Crystal; Case; Theory; Remark; ΔEel(doublet → quartet) [eV]
gaseous Cr(CO)4(PF3)⁺; doublet, cation of: tetracarbonyl(trifluorophosphine)chromium; ωB97M-V//ωB97X-D3(BJ); a ground state's spin is unsure; -0.02